DFT results

| formula | symmetry | method | elastic shear modulus [GPa] | Young's modulus of elasticity [GPa] |
|---|---|---|---|---|
| Lu2 Mg7 Sn1 | P4/mmm | r2SCAN | 22 | 57 |
| ZnMnO2 | R-3m | r2SCAN+U | 66 | 176 |
| Hf3 Ni1 Pt2 | Cmcm | r2SCAN | 56 | 152 |
| Ba1 La3 Sb3 | R3c | r2SCAN+rVV10 | 25 | 65 |